Cd4HgS5 (Imm2, No. 44), +1% (001) biaxial strain by PET-MAD-S 1.6+D3(BJ) (machine-learned potential) (remark: without LO-TO splitting) → highest optical phonon frequency at Γ 291 cm-1
MgAgInSn (F-43m) by PET-OMAD-S (machine-learned potential) → ΔHf 0.0 eV per atom
Y2Sc3Al2N7 (R3m, No. 160) by GGA-PBEsol → lattice parameter a 3.171 Å, c-axis lattice parameter 54.25 Å, density 4.900 g cm⁻³, average nearest-neighbor distance ⟨dNN⟩ 2.219 Å
Zr6FeTe2 (P-62m, No. 189), -3% (0001) biaxial strain by MS2 → computed bandgap energy 0.0 eV
ZrVSi2 (Pmmm, No. 47) by r²SCAN → computed bandgap energy 0.0 eV
Pb2SSe (R-3m) by RPBE (remark: doubtful: it includes the strain energy of another functional's geometry) → ΔHf -0.5 eV per atom
Ca2ZnF6 (Immm, No. 71) by GGA-PBE → computed bandgap energy 5.3 eV
wurtzite CdSe (P63mc, No. 186), uniaxial ε_[11-20] = +3%, ε⊥ = 0 by GGA-PBE → computed bandgap energy 0.6 eV; vs experiment: unstrained CdSe (P63mc): band gap = 1.7 eV (bulk)